Simulation summary

non-crystalline Ga-Zn oxide of metal composition Ga:Zn = 1:1, H atom (neighbours Zn at 1.67 Å (which has 3 O), Zn at 1.68 Å (3 O); nearest O at 2.52 and 2.65 Å) at an O vacancy holding one H (charge 0; as H on metal; the missing O was bonded to 1 Ga and 3 Zn; nearest metals Zn at 1.7 Å, Zn at 2.0 Å, Ga at 2.2 Å, Zn at 2.7 Å and Zn at 3.0 Å) by LAK on r2SCAN geometries (remark: a learned potential made the glass; it may ionize in a larger cell; this form is never the stable one in HSE06) → site-projected s spin magnetisation (PAW sphere) 0.006 electrons
hexagonal Zr (space group P6$_{3}$/mmc, hexagonal), Ir solute by r2SCAN meta-GGA (remark: this method missed its lab check on differences between solutes) → activation energy for vacancy-mediated diffusion at equilibrium, referenced to the most stable site 3.07 eV
N dangling bond back-bonded to two Si with F added, near the interface of Si$_{3}$N$_{4}$ with the polar faces of Al$_{0.25}$Ga$_{0.75}$N, Si$_{3}$N$_{4}$/Al$_{0.25}$Ga$_{0.75}$N interface #2 (N-polar, (000$\bar{1}$)), 4.6 Å on the amorphous Si$_{3}$N$_{4}$ side by HISS (remark: one site in one model; a lower structure may be missing; the passivant doesn't stay bonded at the defect; the defect moves or rebonds away from this site; the same calculation in HSE06 missed its lab check) → defect transition level (-1/-2) above E$_{V}$ of Al$_{0.25}$Ga$_{0.75}$N 3.45 eV
interstitial oxygen near the interface of an Al$_{2}$O$_{3}$ layer on As-terminated In$_{0.5}$Ga$_{0.5}$As(001), 0.2 Å into the In0.5Ga0.5As from interface 1, the upper As-terminated (001) face of In0.5Ga0.5As against Al2O3, bonded to 1 Al + 1 As at charge +2, bonded to 1 Al + 1 As at charge 0, Fermi level at the VBM of In0.5Ga0.5As, against O2 molecules by HISS (remark: one site in one model; includes a wider rearrangement of the stack; not checked against measurements) → defect formation energy in charge state +1 -2.86 eV, defect formation energy in charge state 0 -2.89 eV
non-crystalline In-Zn oxide of metal composition In:Zn = 2:1, O atom (bonded to 3 In; 3.55 Å from the defect) at interstitial H (charge -1; as H on metal; nearest metals In at 1.8 Å, In at 1.8 Å, In at 3.2 Å, In at 3.5 Å and In at 3.6 Å) by HSE06 on r2SCAN geometries (remark: such values missed their lab check; a learned potential made the glass; usually not the lowest form at this charge; includes a lasting rearrangement of the glass) → ¹⁷O quadrupole coupling constant (C_Q) 6.23 MHz
cubic Al$_{3}$Sc (space group Pm$\bar{3}$m, cubic), L1₂, sheared along [$\bar{1}$$\bar{1}$2] on (111), normal and other shear stresses relaxed by r2SCAN meta-GGA → linear-elastic shear modulus 85 GPa
non-crystalline Ga-Zn oxide of metal composition Ga:Zn = 2:1, O atom (bonded to 2 Ga and 1 Zn; 2.78 Å from the defect) at an O vacancy holding one H (charge +1; as H on metal; the missing O was bonded to 2 Ga and 1 Zn; nearest metals Ga at 1.8 Å, Zn at 2.1 Å, Ga at 2.7 Å, Ga at 3.6 Å and Ga at 3.6 Å) by LAK on r2SCAN geometries (remark: such values missed their lab check; a learned potential made the glass) → ¹⁷O quadrupole coupling constant (C_Q) 5.16 MHz
α-cristobalite SiO$_{2}$(101) surface with 4.9 single silanol groups/nm², reaction O-H* + O-SiH2(NEt2)* → (O)2SiH2* + HNEt2 (later ligand exchange; following O-H* + SiH2(NEt2)2 → O-SiH2(NEt2)* + HNEt2; the grafted Si is bonded to one O of the surface), simulation box cross-sectional area: 1.63 nm2 by rev-vdW-DF2//r2SCAN+rVV10 (remark: r2SCAN+rVV10 missed its lab check on barriers) → E$_{a}$ 0.58 eV, activation energy of the back reaction from an intermediate 0.80 eV
the reaction SiH3CH3* → CH3* + SiH3* on Ni/Si-terminated NiSi(111) precovered with 6.9 Cl per nm², 1.16 nm² cell by RPBE//rev-vdW-DF2 (remark: the barrier may be too high, as the path starts above the reactants' lowest state; the saddle has no imaginary mode on a rigid slab; the layer rearranges into a higher form than its reference, and a lower one may exist) → E$_{a}$,app (from the gas-phase reactant) 2.96 eV
adsorbed CO on fluorinated monoclinic-phase ZrO$_{2}$(001) with a bridging F density of 7.5 nm⁻², molecular adsorption, coverage 0.93 nm⁻² by r2SCAN+rVV10 → adsorbate net charge from Bader analysis 0.03 e, VL shift upon adsorption -0.28 eV
acetylacetone (enol) adsorbed on a free monolayer of MoSe2, coverage 0.66 per nm², intact by rev-vdW-DF2//r2SCAN+rVV10 (remark: not checked against measurements) → adsorption energy, negative when adsorption is favourable -0.48 eV
fully NH-covered TiN(111), with NH on the N sites that continue the bulk lattice, F atom (in F5W; bonded to W) of the adsorbed product of the step N-H* + WF6 → N-WF5* + HF, at a coverage of 1.08/nm² by r2SCAN ΔSCF on r2SCAN+rVV10 geometries (remark: not checked against measurements; an idealized termination; the product may have lower forms; a charge-transfer final state, so the main line may lie higher) → F 1s BE shift (after adding the work function of the surface without adsorbates, reference: F attached to W in WF$_{6}$ vapor) -7.30 eV, F 1s BE shift due to final-state effects, referenced to F bound to W in WF$_{6}$ vapor (WF of the adsorbate-free surface added to the BE) -2.29 eV